First-principles data

With HSE06 fit to orders, we obtain for Ti$_2$VO$_5$ [C2/c, monoclinic] (transition: Néel) a Curie-Weiss temperature from HSE06 energy mapping of -26 K.